Computed values

crystal  symmetry  theory  formation energy from the elements [eV per atom]
monoclinic Mn5Zn4Te3O18  C2/c  r2SCAN+U  -1.68
rhombohedral Mo6FeNa9O24  R-3  r2SCAN+U  -2.08
tetragonal TaHfTlO6  P42nm  r²SCAN  -2.65
cubic Ni8N  Fm-3m  r²SCAN  0.08
hexagonal Al2AuPtZr2  P-6m2  r²SCAN  -0.84
pyrochlore Pd2Gd2O7  -  r²SCAN  -2.08
tetragonal PdNbHf2  P4/mmm  r²SCAN  -0.35
tetragonal Al3NiY4  P4/mmm  r²SCAN  -0.40
BaCuHgF6  C2  r2SCAN+U  -2.53
triclinic C8H6N2O5W  P-1  r2SCAN+rVV10  -0.41
NZP-type CdZr4P6O24  -  r²SCAN  -2.88
rhombohedral TcRbCl6  R-3m  r2SCAN+rVV10  -1.28
monoclinic ScY2CaS4  P2/m  r²SCAN  -2.24
trigonal Zn8Nb3Zr  P3m1  r²SCAN  -0.24
monoclinic CoFe5  P2/m  r²SCAN  -0.07
LaSc4Ag5  P4/mmm  r²SCAN  -0.26
tetragonal Mg5Y2La  I4/mmm  r²SCAN  -0.11
C2H4Li2N2O6S  P21/c  r2SCAN+rVV10  -1.12
monoclinic CeLaRb2O4  P2/m  r2SCAN+U  -2.92
orthorhombic Rh5Cr  Cmmm  r²SCAN  -0.10
monoclinic AgPd8Fe2  C2/m  r²SCAN  -0.12
monoclinic Fe5Li6O12  C2  r2SCAN+U  -1.80
Ca2Cu(SeO2Cl)2(SeO3)2  P-1  r2SCAN+U  -1.51
monoclinic Al11PdCa  C2/m  r²SCAN  -0.20
orthorhombic GaZn5Mg6  Cmmm  r²SCAN  -0.07
orthorhombic Cu4YLa  Immm  r²SCAN  -0.21
trigonal Be2NaCs3H8  P-3m1  r²SCAN  -0.34
rhombohedral AgPt2PdCa4  R-3m  r²SCAN  -0.74
tetragonal Al4InPt3Sr2  P-4m2  r²SCAN  -0.87
orthorhombic Ir3Ni  Imm2  r²SCAN  0.04
orthorhombic Pu2Cs2Cl7  Cmmm  r2SCAN+rVV10  -2.42
hexagonal Ni12La2P7  P-6  r²SCAN  -0.76